- Y₈As₄P₃S [R3̄m, no. 166], neutral missing Y atom (next to 3 As, 2 P and 1 S), periodic cell with 32 atoms: HSEsol DOS within ~0.4 eV of E_F 0.170 states/eV per atom
- MgMnIn₄S₈ [R3m, no. 160], Hg-for-In substitution (4-fold site), 1 out of 8: HSE06 (remark: not the ground state) DOS within ~0.4 eV of E_F 0.095 states/eV per atom, spin polarisation of the electronic states near the Fermi level 99.84 %, net magnetic moment of the simulation cell (spin only) 9 μ_B, highest spin moment of any atom 4.549 μ_B
- BaMgPt₂Zn [I4̄m2, no. 119]: HSE06 DOS within ~0.4 eV of E_F 0.283 states/eV per atom
- Sc₃Ru₂In₃ [P6̄2m, no. 189]: mTASK DOS within ~0.4 eV of E_F 0.568 states/eV per atom